Calculated properties

HSE06 gives wurtzite AlN doped with 16.7% La on the cation sites (stress-free, one quasi-random Al40La8N48 cell, single domain) (remark: not checked against measurements) an e33 of 1.19 C/m², an e31 of -0.60 C/m², an e15 of -0.54 C/m² and an e31,f of -1.00 C/m².
LDA predicts that wurtzite GaN alloyed with Zn and Ge at 16.7% and 16.7% of the cation sites, respectively (stress-free, one quasi-random Ga32Zn8Ge8N48 cell, single domain) (remark: not checked against measurements) has an e33 of 0.75 C/m², an e31 of -0.44 C/m², an e15 of -0.31 C/m² and an e31,f of -0.64 C/m².
r²SCAN+rVV10 gives wurtzite AlN doped with 4.17% B on the cation sites ((0001) film at -3% biaxial strain, one quasi-random Al46B2N48 cell, single domain) (remark: not checked against measurements) an e33 of 0.93 C/m², an e31 of -0.75 C/m², an e15 of -0.51 C/m² and an e31,f of -0.97 C/m².
r2SCAN gives wurtzite GaN alloyed with Mg and Ta at 25% and 12.5% of the cation sites, respectively (stress-free, one quasi-random Ga30Mg12Ta6N48 cell, single domain) (remark: not checked against measurements) an e33 of 1.16 C/m², an e31 of -0.38 C/m², an e15 of -0.23 C/m² and an e31,f of -0.82 C/m².
r²SCAN+rVV10 predicts that ZrO₂ in the polar orthorhombic Pca2_1 structure with Gd replacing 6.25% and Ce replacing 3.12% of the cations, charge-balanced by vacancies on 1.56% of the O sites (stress-free, one quasi-random Zr29Gd2CeO63 cell, single domain, axis 1 the long one and 3 along the polarization as counted from fluorite) (remark: not checked against measurements) has an e33 of -1.51 C/m², an e31 of -1.17 C/m², an e32 of -1.81 C/m², an e15 of -0.12 C/m² and an e24 of 0.74 C/m².
LDA predicts that polar orthorhombic (Pca21) Hf₀.₅Zr₀.₅O₂ with Bi on 18.8% of the cation sites and compensating vacancies on 4.69% of the O sites (stress-free, one quasi-random Hf13Zr13Bi6O61 cell, single domain, axis 1 the long one and 3 along the polarization as counted from fluorite) (remark: not checked against measurements; the polar phase is strongly distorted) has an e33 of -0.40 C/m², an e31 of -0.54 C/m², an e32 of -1.27 C/m², an e15 of -0.07 C/m² and an e24 of 0.62 C/m².
r2SCAN predicts that polar orthorhombic (Pca21) HfO₂ with Sr on 3.12% of the cation sites and compensating vacancies on 1.56% of the O sites ((111) film at +2% biaxial strain, one quasi-random Hf31SrO63 cell, single domain, axis 1 the long one and 3 along the polarization as counted from fluorite) (remark: not checked against measurements) has an e33 of -1.47 C/m², an e31 of -2.97 C/m², an e32 of -1.84 C/m², an e15 of -0.60 C/m² and an e24 of 0.44 C/m².
PBEsol predicts that wurtzite ZnO doped with 8.33% Ca on the cation sites ((0001) film at 0% biaxial strain, one quasi-random Zn44Ca4O48 cell, single domain) (remark: not checked against measurements) has an e33 of 1.38 C/m², an e31 of -0.63 C/m², an e15 of -0.46 C/m² and an e31,f of -1.43 C/m².